Simulation summary

transition-state theory on RPBE with r2SCAN+rVV10's prefactor run on Ge/NiSi(010) (single adatom, clean surface, Pnma setting with b shortest) (remark: the same calculation in r2SCAN+rVV10 missed its lab check on barriers; probably depends on the cell's size; the thin slab distorts; the surface is metastable, as it has a lower form) finished: adatom hop rate per path along the second-easiest diffusion direction at 25 °C = 0.0024 s⁻¹, adatom hop rate per path along the second-easiest diffusion direction at 100 °C = 2.7 s⁻¹, adatom hop rate per path along the second-easiest diffusion direction at 250 °C = 8500 s⁻¹, adatom hop rate per path along the second-easiest diffusion direction at 400 °C = 730000 s⁻¹
HSE06+D3(BJ)//r2SCAN+rVV10 run on cluster of 2 Au atoms on the clean rutile TiO2(110) surface, unreacted with the surface (remark: the same calculation in r2SCAN+rVV10 missed its lab check; depends on the slab's thickness) finished: heaped or upright form energy, taken relative to the flat-lying form = 0.73 eV